We ran r2SCAN-D4//ωB97X-D3(BJ) on the fragmentation of an isolated SiF(NH₃) molecule into SiF⁻ and NH₃ upon electron attachment (remark: not checked against measurements) and found that its E_th (thermochemical, 0 K) is -0.14 eV.
When the process e⁻ + Mo(CO)(NO) → Mo(CO) + NO⁻ (dissociative attachment, gas phase) is calculated with B2GP-PLYP-D3(BJ)//ωB97X-D3(BJ) (remark: not checked against measurements; a ground state's spin is unsure; spin-contaminated), the E_th (thermochemical, 0 K) is 2.78 eV.